Simulation summary

r2SCAN+rVV10 gives KNbS$_2$ (P6$_3$/mmc) a net spin moment of 0.00 μB/atom.